Computed values

Within MS0, tetragonal V2Pd3 [I4/mmm, no. 139] is found to have a calculated VBM–CBM gap of 0.00 eV.
orthorhombic Cu2CdTiSe2Te2 [Fmm2, no. 42] was studied in r2SCAN, where its calculated VBM–CBM gap equals 0.42 eV.
Within HSE12, tetragonal SbOBr [P4/nmm, no. 129] (+3% biaxial strain in the (001) plane) is found to have a calculated VBM–CBM gap of 2.39 eV.
Within PBEsol, monoclinic Pb2Te3 [C2/c, no. 15] is found to have a calculated VBM–CBM gap of 0.34 eV.
rhombohedral Cs3Ag3As2 [R-3m, no. 166] was studied in DD-r2SCANH, where its calculated VBM–CBM gap equals 2.32 eV.
Within DD-r2SCANH, ramsdellite TiO2 (-1.5% uniaxial strain along [010]) is found to have a calculated VBM–CBM gap of 4.57 eV. In experiments on unstrained TiO2 (phase not stated), the band gap is 3.03 eV (300 K).
rhombohedral TiRuNiSi3 [R3m, no. 160] (on the lattice of WRuNiSi3) was studied in r2SCAN, where its calculated VBM–CBM gap equals 0.00 eV.
TlAuCdS2 [P2/c] (on the lattice of TlAgCdS2) was studied in GW (G₀W₀@r2SCAN), where its calculated VBM–CBM gap equals 1.58 eV.
Within vdW-DF-cx, Pd2Ni3In2 [C2/m] is found to have a calculated VBM–CBM gap of 0.00 eV.
Within r2SCAN+rVV10, CsLuCl2Br2 [R3m] is found to have a calculated VBM–CBM gap of 4.74 eV.
orthorhombic ordered Ge0.5Si0.5O2 [Cmmm, no. 65] was studied in HSE06, where its calculated VBM–CBM gap equals 5.29 eV.
Within HSE06, rhombohedral Cr2GaN [R3m, no. 160] (spins alternating (11-20) planes) is found to have a calculated VBM–CBM gap of 0.00 eV.
Within r2SCAN, orthorhombic MoSn2 [Fddd, no. 70] is found to have a calculated VBM–CBM gap of 0.00 eV.
Within PBEsol, orthorhombic ordered ScSn0.75Ge0.25 [Pmm2, no. 25] (-1% uniaxial strain along [001]) is found to have a calculated VBM–CBM gap of 0.00 eV.
Within HSE06, InPbIO6 [P312] is found to have a calculated VBM–CBM gap of 3.25 eV.
rhombohedral Nb2V3Mo [R-3m, no. 166] (-2% biaxial strain in the (0001) plane) was studied in HSE06, where its calculated VBM–CBM gap equals 0.00 eV.
Within EV93, Rb2Cu2STe [Amm2] (+3% uniaxial strain along [010]) is found to have a calculated VBM–CBM gap of 1.71 eV.
tetragonal YSb2 [P4/nmm, no. 129] was studied in HSEsol, where its calculated VBM–CBM gap equals 0.00 eV.
monoclinic Ag2Co2TeO6 [C2/m, no. 12] was studied in PBEsol+DMFT, where its calculated VBM–CBM gap equals 1.43 eV.
A sheet of W2MoS6 was studied in HSE06, where its calculated VBM–CBM gap equals 2.12 eV.
Within HSE06@PBE, orthorhombic BeSiN2 [Pna2_1, no. 33] is found to have a calculated VBM–CBM gap of 6.56 eV.
Within HSE06, orthorhombic BaGe6 [Cmcm, no. 63] is found to have a calculated VBM–CBM gap of 0.00 eV.
tetragonal RuPt6Ni [P4/mmm, no. 123] (on the lattice of RuIr6Ni) was studied in HSE06, where its calculated VBM–CBM gap equals 0.00 eV.
rhombohedral HfTiSnS6 [R-3, no. 148] was studied in HSE06, where its calculated VBM–CBM gap equals 0.99 eV.